[r2SCAN] calcium indium germanide (CaInGe) (No. 194), Ta atom occupying a Ca lattice site (next to 6 Ge), 25% Ta-doped: DOS within ~0.4 eV of EF = 0.481 states/eV per atom
[MS-B86bl] CdGaAsS (11-20) (No. 160), t_film = 8.1 Å: theoretical band gap = 1.83 eV
[r²SCAN+SOC] intermetallic Rh4Cu (110) (No. 87), t_film = 12.6 Å: DOS within ~0.2 eV of EF = 1.296 states/eV per atom
[PBEsol] BaGaP2O8 (No. 147), neutral Ga self-interstitial, 36-site supercell, all Δμ = 0 relative to the elemental phases: formation energy E_f = -5.95 eV
[r2SCAN] intermetallic MgHf2In3 (110) (No. 123), t_film = 4.4 Å: surface formation energy = 1.16 J m-2
[r2SCAN] palladium telluride (Pd3Te2) (No. 72), (010)-oriented surface, t_film = 21.9 Å: mean distance to the closest neighbouring atom = 2.655 angstrom, height difference between the highest and lowest nuclei in the film = 19.75 angstrom, shortest nearest-neighbor distance = 2.577 angstrom
[r2SCAN] CoPd3 (P4/mmm), (110) surface, 5.7 Å film: mean distance to the closest neighbouring atom = 2.596 angstrom, height difference between the highest and lowest nuclei in the film = 3.884 angstrom, shortest nearest-neighbor distance = 2.525 angstrom
[PBEsol] intermetallic Sc2Mn2CoAl (No. 12): mean interatomic distance between manganese and its 12 nearest neighbouring atoms = 2.684 angstrom, mean interatomic distance between cobalt and its 12 nearest neighbouring atoms = 2.680 angstrom
[r²SCAN+rVV10] SrLaFeSnO6 (No. 7), Al atom occupying a Sn lattice site, site fraction 1/4 (remark: not the ground state): theoretical maximum gap around the Fermi energy = 1.155 eV, theoretical HOMO-LUMO gap = 0.000 eV
[r2SCAN] Ni2Cu2Al3 (R3m), (11-20) surface, 5.4 Å film: mean distance to the closest neighbouring atom = 2.393 angstrom, height difference between the highest and lowest nuclei in the film = 4.412 angstrom, shortest nearest-neighbor distance = 2.290 angstrom
[SevenNet-0 (machine-learned potential)] intermetallic LuZnSn2 (No. 129): formation enthalpy = -0.40 eV/atom
[PBEsol] intermetallic Fe2CoNi3 (No. 65), neutral Co-on-Ni antisite defect (next to 2 Co, 6 Fe and 4 Ni), 36-site supercell, all Δμ = 0 relative to the elemental phases: formation energy E_f = 0.14 eV
[HSE06] ordered Ba0.8Ca0.2Te (No. 166): lattice parameter a = 4.884 angstrom, c lattice constant = 59.94 angstrom, density ρ = 4.937 g/cc, mean distance to the closest neighbouring atom = 3.437 angstrom, shortest nearest-neighbor distance = 3.294 angstrom
[PBEsol] intermetallic Fe4CoPd2Ni (110) (No. 99), t_film = 9.4 Å: work function Φ = 4.74 eV
[r2SCAN] intermetallic IrNi6CuAg4 (No. 44) (remark: doubtful): atomic volume = 13.2 Å³ per atom
[PBEsol] yttrium copper telluride (Y2CuTe), slab cut parallel to the (010) plane, ~11 Å thick, indexed on the ordered crystal's axes, outermost Te replaced by S: work function Φ = 2.99 eV